Calculated properties

With HSE12s, we obtain for Co$_5$Ni$_3$PdPt (Amm2) a magnetic moment of 1.41 μB/atom.

With PET-OMAD-S (machine-learned potential), we obtain for AgAlS$_4$Si (I$\bar{4}$) a V/N of 21.3 Å³ per atom.